Simulation summary

Crystal & Space group & Case & Method & Remark & Result \\
\hline
3C-SiC & F-43m & interstitial C, net spin 0 μB at charge +2 and 1 μB at charge +1 & DFT-HSE06 & from an extrapolated curve; such barriers missed their lab check, and real ones can be far lower & electron capture barrier E_b (classical, CCD, initial charge state q = +2) 0.15 eV \\
beta-Ga2O3 & - & O vacancy paired with Ga-site Ca, Ga site with 4 O neighbours at a mean 1.84 Å and O site with 3 Ga neighbours at a mean 1.91 Å, magnetic moment 1 μ_B at q = +2 and 0 μ_B at q = +1, metastable configuration at q = +1 & DFT-HSE06 & the host also self-traps holes; such barriers missed their lab check, and real ones can be far lower & ΔE_b for hole capture, q = +1 (classical, from potential energy curves along the configuration coordinate) 0.10 eV \\
α-Al2O3 & R-3c & Mg on Al's site next to a vacancy of O, net spin 1 μB at charge 0 and 0 μB at charge -1 & DFT-HSE06 & such barriers missed their lab check, and real ones can be far lower & electron capture barrier E_b (classical, CCD, initial charge state q = 0) 0.66 eV; Marcus barrier height for electron trapping at the defect with charge 0 0.53 eV; ΔE_b for hole capture, q = -1 (classical, from potential energy curves along the configuration coordinate) 1.54 eV; Marcus barrier for hole capture in charge state -1 1.43 eV \\
anatase TiO2 & - & Ti-site vanadium, spin-polarized, total moment 0 μB at charge state +1 and 1 μB at charge state 0 & DFT-r2SCAN & the carrier changes its orbital on the way; from an extrapolated curve; such barriers missed their lab check, and real ones can be far lower & electron capture barrier E_b (classical, CCD, initial charge state q = +1) 0.01 eV \\
monoclinic ZrO2 & P21/c & Sr on Zr's site, net spin 0 μB at charge 0 and 1 μB at charge -1, in a metastable form at charge -1 & DFT-r2SCAN & one charge is never the lowest (negative U); one vibration describes it poorly; from an extrapolated curve; such barriers missed their lab check, and real ones can be far lower & electron capture barrier E_b (classical, CCD, initial charge state q = 0) 0.04 eV; Marcus barrier height for electron trapping at the defect with charge 0 0.00 eV \\
monoclinic HfO2 & P21/c & H interstitial defect paired with Hf-site Ca, net spin moment: 1 μB for charge -2, 0 μB for charge -3, metastable defect configuration for charge -2 & HISS & one charge is never the lowest (negative U); the pair isn't bound at some charges; the host also self-traps holes; from an extrapolated curve; such barriers missed their lab check, and real ones can be far lower & ΔE_b for hole capture, q = -3 (classical, from potential energy curves along the configuration coordinate) 0.83 eV \\
ordered Hf0.5Zr0.5O2 & Pc & O vacancy paired with Hf-site Si, at an O site coordinated by 2 Hf and 1 Zr (mean distance 2.11 Å), magnetic moment 0 μB in charge state 0 and 1 μB in charge state -1, metastable configuration in charge state 0 & DFT-HSE06 & one vibration describes it poorly; such barriers missed their lab check, and real ones can be far lower & electron capture barrier E_b (classical, CCD, initial charge state q = 0) 0.00 eV; Marcus barrier height for electron trapping at the defect with charge 0 0.00 eV \\
Si & - & Ni interstitial defect paired with substitutional N, spin-polarized, total moment 1 μB at charge state 0 and 0 μB at charge state -1 & DFT-HSE06 & from an extrapolated curve; such barriers missed their lab check, and real ones can be far lower & ΔE_b for hole capture, q = -1 (classical, from potential energy curves along the configuration coordinate) 0.30 eV \\